Computed values

At the r²SCAN level, monoclinic GaAl4BP6 (Cm) shows a hole mass (harmonic mean over directions) of 0.392 m_e.
According to optB88-vdW, tetragonal VCuAs (P4/nmm) (remark: doubtful: it includes the strain energy of another functional's geometry) has a formation energy of -0.22 eV per atom.
At the PET-MAD-S 1.6 (machine-learned potential) level, Ga4AlN4Sb (Imm2) shows a shear modulus (Hill average) of 80.46 GPa, a Young's modulus (Hill average) of 202.9 GPa, a highest zone-centre vibration of the computed cell of 667.1 cm⁻¹, a Poisson's ratio (Hill average) of 0.261, a longitudinal speed of sound in a polycrystal of 6.450 km/s and a transverse speed of sound in a polycrystal of 3.669 km/s.
At the r²SCAN level, monoclinic Ca2MgAsClI2 (Pm) shows a mean distance from the Ca site to its first shell of neighbours of 2.934 Å.
According to rVV10, orthorhombic InGaO3 (Cmc2_1) (uniaxial strain ε = +0.75% along [100]) (remark: without LO-TO splitting) has a highest zone-center phonon frequency of 664 cm⁻¹.
According to PBEsol, trigonal Mg2Zn4Se3Te3 (P3m1) has a hole mass (harmonic mean over directions) of 0.315 m_e, a shear modulus (Hill average) of 19.57 GPa, a Young's modulus (Hill average) of 51.94 GPa, an elastic constant C11 of 81.29 GPa and an elastic constant C12 of 35.31 GPa.
At the r²SCAN level, Mg3ZnSeTe3 (Cm) (+0.75% biaxial strain in the (100) plane) shows a lowest optical phonon at the zone centre (negative if imaginary) of 43.51 cm⁻¹.
At the WC level, cubic AuLi (P2_13) (at the lattice parameters of AuZn) shows a density of states within about 0.2 eV of the Fermi level of 0.236 states/eV per atom.
According to PBEsol, tetragonal Au2InAlSe4 (I-4) has a theoretical band gap of 0.00 eV.
At the PBEsol level, Ta5V3W2Ru2 (I4mm) shows a bulk modulus of 246 GPa.
According to HSE06+D3(BJ), Bi2OSe2 (C2/m) has a volume of 23.6 Å³ per atom.
At the HSE06 level, GdSnC (P4/nmm) (remark: doubtful: it relaxed to a cell whose proportions differ from the given one's by over 8%; without LO-TO splitting) shows a highest zone-center phonon frequency of 512 cm⁻¹.
According to PBEsol, tetragonal WRh4 (I4/mmm) has a formation energy of -0.08 eV per atom.
According to M06-SX, hexagonal europium disilicide (P6/mmm) (remark: not the ground state) has a density of states within about 0.2 eV of the Fermi level of 0.253 states/eV per atom, a spin polarisation near the Fermi level of -21.38 % and a largest spin moment on one atom of 6.714 μB.
According to r²SCAN, orthorhombic MgSnPAs (I2_12_12_1) (remark: without LO-TO splitting) has a highest zone-center phonon frequency of 338 cm⁻¹.
According to PBEsol, VNi2Al (Fm-3m) (remark: doubtful: two programs disagree under PBEsol) has a refractive index at 589 nm of 4.687.